Computed values

Crystal  Space group  Case  Functional  Volume per atom [Å³/atom]
V<sub>2</sub>WB<sub>6</sub>  No. 166  -  PET-OMat-S (machine-learned potential)  8.2
Hf<sub>2</sub>NbSn  No. 123  -  PET-OMat-S (machine-learned potential)  21.0
Tl<sub>2</sub>HgSiSe<sub>4</sub>  No. 121  under an applied pressure of 1 GPa  DFT-r2SCAN  26.8
Mg<sub>2</sub>Pb<sub>4</sub>S<sub>5</sub>Se  No. 25  -  vdW-DF  26.3